Experiment gives Nd2Zr2O7 (Fd-3m) a density of 6270 kg/m³. When pyrochlore Nd2Zr2O7 is calculated with DFT (r2SCAN), the volumetric mass density is 6.30 g/cm^3 and the ΔE vs. competing phases is -27 meV per atom. We ran DFT (r2SCAN) on orthorhombic hafnium ruthenium phosphide (HfRuP) in Pnma, #62 and found that its volumetric mass density is 11.52 g/cm^3, its ΔE vs. competing phases is -113 meV per atom, its cohesion energy is 6.51 eV per atom and its density of states at the Fermi level is 0.59 per eV per atom. Experimentally, KNbO3 (Amm2) has a density of 4.64 g/cm³ (rhombic). We ran DFT (r2SCAN) on orthorhombic KNbO3 and found that its volumetric mass density is 4.59 g/cm^3 and its cohesion energy is 5.94 eV per atom. When rhombohedral SrSiH6 in R-3, #148 is calculated with r2SCAN+rVV10, the volumetric mass density is 2.68 g/cm^3, the ΔE vs. competing phases is -37 meV per atom and the cohesion energy is 2.89 eV per atom. When monoclinic NbS2Br2 in C2/m, #12 is calculated with r2SCAN+rVV10, the volumetric mass density is 4.33 g/cm^3, the ΔE vs. competing phases is -52 meV per atom and the cohesion energy is 4.19 eV per atom. We ran DFT (r2SCAN) on trigonal magnesium beryllium nitride (MgBe2N2) in P-3m1, #164 and found that its volumetric mass density is 3.09 g/cm^3, its ΔE vs. competing phases is -93 meV per atom and its cohesion energy is 4.99 eV per atom. When cubic K-Sc-Pb compound KScPb in F-43m, #216 is calculated with DFT (r2SCAN), the volumetric mass density is 4.54 g/cm^3 and the cohesion energy is 2.52 eV per atom. We ran DFT (PBEsol) on Sc2Rh4IrP2 in P4/mmm and found that its volumetric mass density is 9.55 g/cm^3 and its density of states at the Fermi level is 0.45 per eV per atom. We ran DFT (PBEsol) on cubic Li-Sc-Pt compound LiScPt2 in Fm-3m, #225 and found that its volumetric mass density is 12.09 g/cm^3 and its density of states at the Fermi level is 0.41 per eV per atom. We ran r2SCAN+rVV10 on tetragonal potassium osmium arsenide (KOsAs) in P4/nmm, #129 and found that its volumetric mass density is 5.84 g/cm^3 and its cohesion energy is 4.36 eV per atom. We ran r2SCAN+rVV10 on PbZrSn5F16 in Cc and found that its volumetric mass density is 5.11 g/cm^3 and its cohesion energy is 4.56 eV per atom. When rhombohedral barium phosphide (Ba2P) in R-3m, #166 is calculated with optB86b-vdW, the volumetric mass density is 3.53 g/cm^3, the ΔE vs. competing phases is 48 meV per atom and the density of states at the Fermi level is 0.60 per eV per atom. When rhombohedral sodium tantalum hydride (NaTaH4) in R-3m, #166 is calculated with DFT (r2SCAN), the volumetric mass density is 6.44 g/cm^3, the ΔE vs. competing phases is 54 meV per atom, the cohesion energy is 3.23 eV per atom and the density of states at the Fermi level is 0.18 per eV per atom. We ran DFT (r2SCAN) on orthorhombic yttrium thorium cobalt carbide (Y3Th2CoC2) in Pmmm, #47 and found that its volumetric mass density is 7.44 g/cm^3, its ΔE vs. competing phases is 137 meV per atom, its cohesion energy is 5.73 eV per atom and its density of states at the Fermi level is 0.57 per eV per atom. When orthorhombic Ti3ON2 in Immm, #71 is calculated with DFT (r2SCAN), the volumetric mass density is 5.42 g/cm^3, the ΔE vs. competing phases is 39 meV per atom, the cohesion energy is 6.60 eV per atom and the density of states at the Fermi level is 0.45 per eV per atom. When monoclinic rubidium zirconium selenide (Rb4Zr3Se14) in C2/c, #15 is calculated with r2SCAN+rVV10, the volumetric mass density is 4.45 g/cm^3, the ΔE vs. competing phases is 15 meV per atom and the cohesion energy is 4.00 eV per atom. We ran DFT (r2SCAN) on tetragonal Sr-Mg-Ir compound SrMg2Ir2 in I4/mmm, #139 and found that its volumetric mass density is 8.18 g/cm^3, its ΔE vs. competing phases is 76 meV per atom, its cohesion energy is 4.18 eV per atom and its density of states at the Fermi level is 0.17 per eV per atom. Experiment gives Hg3ZrSe2Cl6 (phase not stated) a density of 5.42 g/cm³ (calculated from lattice parameters, X-ray density). When monoclinic Hg3ZrSe2Cl6 in P2_1/c, #14 is calculated with r2SCAN+rVV10, the volumetric mass density is 5.47 g/cm^3, the ΔE vs. competing phases is -34 meV per atom and the cohesion energy is 3.07 eV per atom. We ran DFT (r2SCAN) on tetragonal Y-Mg-In compound YMg2In in P4/mmm, #123 and found that its volumetric mass density is 4.30 g/cm^3, its ΔE vs. competing phases is 44 meV per atom, its cohesion energy is 2.83 eV per atom and its density of states at the Fermi level is 0.50 per eV per atom. When tetragonal cobalt copper silicide (CoCuSi4) in P4/mmm, #123 is calculated with DFT (PBEsol), the volumetric mass density is 4.88 g/cm^3 and the density of states at the Fermi level is 0.27 per eV per atom. We ran r2SCAN+rVV10 on Na2TeO3 in Cc and found that its volumetric mass density is 4.23 g/cm^3 and its cohesion energy is 3.82 eV per atom. Measurements on ScBO3 (calcite type, R-3c) find a density of 3.45 g/cm³. When monoclinic ScBO3 in C2/c, #15 is calculated with DFT (r2SCAN), the volumetric mass density is 3.64 g/cm^3, the ΔE vs. competing phases is 24 meV per atom and the cohesion energy is 7.00 eV per atom. In experiments on InSeBr (CdCl2 type, R-3m), the density is 5.11 g/cm³ (experimental density, not X-ray). When rhombohedral InSeBr in R3m, #160 is calculated with r2SCAN+rVV10, the volumetric mass density is 5.34 g/cm^3, the ΔE vs. competing phases is 20 meV per atom and the cohesion energy is 3.10 eV per atom. When monoclinic NaGaI3Br in P2_1/c, #14 is calculated with r2SCAN+rVV10, the volumetric mass density is 4.07 g/cm^3, the ΔE vs. competing phases is 5 meV per atom and the cohesion energy is 2.63 eV per atom. Experimentally, WTe2 (Pmn21) has a density of 9.43 g/cm³. We ran r2SCAN+rVV10 on orthorhombic WTe2 and found that its volumetric mass density is 9.23 g/cm^3, its ΔE vs. competing phases is -72 meV per atom, its cohesion energy is 4.58 eV per atom and its density of states at the Fermi level is 0.13 per eV per atom. When tetragonal Mg-Pd compound Mg6Pd in I4/mmm, #139 is calculated with DFT (PBE), the volumetric mass density is 2.85 g/cm^3, the ΔE vs. competing phases is 33 meV per atom, the cohesion energy is 2.02 eV per atom and the density of states at the Fermi level is 0.43 per eV per atom. When tetragonal thallium barium niobium oxide (TlBa2Nb3O10) in P4/mmm, #123 is calculated with DFT (r2SCAN), the volumetric mass density is 6.23 g/cm^3, the ΔE vs. competing phases is 17 meV per atom and the cohesion energy is 6.27 eV per atom. When tetragonal potassium copper selenide (KCu2Se2) in I4/mmm, #139 is calculated with rev-vdW-DF2, the volumetric mass density is 5.07 g/cm^3, the ΔE vs. competing phases is -21 meV per atom and the density of states at the Fermi level is 0.55 per eV per atom. We ran r2SCAN+rVV10 on trigonal sodium indium sulfide (Na7InS3) in P-3m1, #164 and found that its volumetric mass density is 2.31 g/cm^3, its ΔE vs. competing phases is 60 meV per atom, its cohesion energy is 2.82 eV per atom and its density of states at the Fermi level is 0.23 per eV per atom. We ran DFT (r2SCAN) on Fe7Ir in Im-3m and found that its volumetric mass density is 9.89 g/cm^3, its ΔE vs. competing phases is -5 meV per atom and its cohesion energy is 5.07 eV per atom. We ran r2SCAN+rVV10 on orthorhombic lithium calcium silicide (LiCaSi2) in Pnma, #62 and found that its volumetric mass density is 2.15 g/cm^3, its ΔE vs. competing phases is -14 meV per atom, its cohesion energy is 3.83 eV per atom and its density of states at the Fermi level is 0.34 per eV per atom. When trigonal Li-La-Bi compound Li3LaBi2 in P-3m1, #164 is calculated with DFT (r2SCAN), the volumetric mass density is 6.50 g/cm^3, the ΔE vs. competing phases is -28 meV per atom and the cohesion energy is 3.09 eV per atom.